DFT results

## bare W(110), reaction C2H6Si* → CH3* + CH3Si* at a full inhibitor layer of dichlorodimethylsilane (bound by SiMe2Cl2 → SiC2H6* + 2 Cl*; 2.0 per nm²), 1.48 nm² cell
transition-state theory on r2SCAN+rVV10 results
remark: this method missed its lab check on layers' densities and losses; other bonds change too; the products may lie far above their lowest places; with estimated vibrations
log10 of the reverse rate constant in s⁻¹ at 250 °C: 7.7

## TiN(100) (clean surface), reaction [CHO2]* + Mo(CO)6 → [CHO2]Mo(CO)5* + CO at a full inhibitor layer of HCOOH (bound by HCOOH → CHO2* + ½ H2; 5.6 per nm²), less one molecule per cell,, 1.78 nm² surface unit cell, gas-phase pressure of 10 Pa
transition-state theory on optB88-vdW//r2SCAN+rVV10 results
remark: not checked against measurements; from a constrained structure, not a true saddle; with estimated vibrations
log10 of the reverse rate constant in s⁻¹ at 250 °C: 8.4
log10 of the reaction probability per surface collision at 250 °C: -12.2

## bare Mo(110) surface, reaction CoCp2 → C10H9Co* + H* (by C-H scission; CoCp2 = bis(cyclopentadienyl)cobalt), 1.12 nm² surface unit cell, gas-phase pressure of 10 Pa
transition-state theory on optB88-vdW//r2SCAN+rVV10 results
remark: r2SCAN+rVV10 missed its lab check on sticking probabilities; crowded by its periodic images
log10 of the reverse rate constant in s⁻¹ at 250 °C: 4.2
log10 of the reaction probability per surface collision at 250 °C: 0.0

## θ-phase TaN(0001) capped by one monolayer of NH in the next N positions, reaction Mo(CO)6 → Mo(CO)5* + CO, 0.89 nm² surface unit cell, gas-phase pressure of 10 Pa
transition-state theory on rev-vdW-DF2//r2SCAN+rVV10 results
remark: this method missed its lab check on sticking probabilities; a product has no bond to the surface, and might desorb; a structure isn't fully relaxed; its electronic state is in doubt
log10 of the reverse rate constant in s⁻¹ at 250 °C: 8.5

## bare Cu(111) surface, reaction AlHMe2 → AlMe2* + H* (AlHMe2 = hydridodimethylaluminium) at a full inhibitor layer of aniline (bound by aniline → C6H6N* + ½ H2; 5.4 per nm²), 1.48 nm² surface unit cell, gas-phase pressure of 10 Pa
transition-state theory on rev-vdW-DF2//r2SCAN+rVV10 results
remark: not checked against measurements; a lower path may exist; an inhibitor lifts off the surface, over an unknown barrier; from a constrained structure, not a true saddle; includes a rearrangement of the surface; other bonds change too; the inhibitors move aside, over an unknown barrier; the top may be a constrained point on the way into the layer; with estimated vibrations
log10 of the reverse rate constant in s⁻¹ at 250 °C: 9.5

## amorphous HfO2 with 6.7×10¹⁴ OH/cm², reaction MoCl5 → MoCl4* + Cl* at a full inhibitor layer of trimethoxy(propyl)silane (bound by Si(nPr)(OMe)3 + H* → SiC5H13O2* + CH4O; 2.5 per nm²), 1.19 nm² surface unit cell, gas-phase pressure of 10 Pa
transition-state theory on optB88-vdW//r2SCAN+rVV10 results
remark: not checked against measurements; a product has no bond to the surface, and might desorb; a surface atom is drawn up, over an unknown barrier; from a constrained structure, not a true saddle; one patch of a glass that a learned potential made; with estimated vibrations
log10 of the reverse rate constant in s⁻¹ at 400 °C: -11.1

## Ru(0001), with a quarter layer of O in hcp hollows (2×2), reaction C3H9Si* → CH3* + C2H6Si* at a full inhibitor layer of (dimethylamino)trimethylsilane (bound by SiMe3(NMe2) → SiC3H9* + C2H6N*; 1.1 per nm²), 1.76 nm² cell
transition-state theory on optB88-vdW//r2SCAN+rVV10 results
remark: r2SCAN+rVV10 missed its lab check on layers' densities and losses; the products may lie far above their lowest places; with estimated vibrations
log10 of the reverse rate constant in s⁻¹ at 250 °C: 11.9

## NH2/H-terminated Si(100)-(2×1) (one of each per dimer, all NH2 on the same side of the dimer row), reaction MoOCl4 → MoCl4* + O*, 1.18 nm² surface unit cell, gas-phase pressure of 10 Pa
transition-state theory on r2SCAN+rVV10 results
remark: this method missed its lab check on sticking probabilities; with estimated vibrations
log10 of the reverse rate constant in s⁻¹ at 250 °C: -11.9
log10 of the reaction probability per surface collision at 250 °C: 0.0

## amorphous Al2O3 with 7.2 OH per nm², reaction O-[C4H12NSi]* + WCl5 → O-WCl4* + [C4H12NSi]Cl at a full inhibitor layer of bis(dimethylamino)dimethylsilane (bound by SiMe2(NMe2)2 + H* → SiC4H12N* + C2H7N; 1.8 per nm²), 1.11 nm² cell, gas at 10 Pa
transition-state theory on optB88-vdW//r2SCAN+rVV10 results
remark: not checked against measurements; from a constrained structure, not a true saddle; one patch of a glass that a learned potential made; the slab has a lower form; the true top may be higher; with estimated vibrations
log10 of the reverse rate constant in s⁻¹ at 400 °C: 7.6
log10 of the reaction probability per surface collision at 400 °C: -1.4